Computed values

Formula  System  Method  Shortest Cl–Si bond length, q = +1 [Å]  Displacement of Cl from the lattice site in charge state +1 [Å]  Shortest Cl–Zr bond length, q = -1 [Å]  Displacement of Cl from the lattice site in charge state -1 [Å]
zircon-type ZrSiO4  Cl substitutional on O (Cl_O)  DD-RSH-CAM  2.05  0.27  2.39  0.22